DFT results

| crystal | symmetry | theory | remark | highest zone-center phonon [cm⁻¹] |
|---|---|---|---|---|
| C₁₈H₁₀Cl₂O₂S₂ | P1̄ | rVV10 | without LO-TO splitting | 3130 |